Calculations on a (001)-oriented surface of Mo4W2TaTi2 (C2/m, monoclinic) (13.4 Å thick) with EAM (force field) yield an E_surf of 1.7 J/m2.
Calculations on a (001)-oriented surface of AuPdMg3 (Cmcm, orthorhombic) (9.4 Å thick) with DFT (PBEsol) yield an electronic density of states near the Fermi level (within about 0.2 eV) of 0.406 states/eV per atom.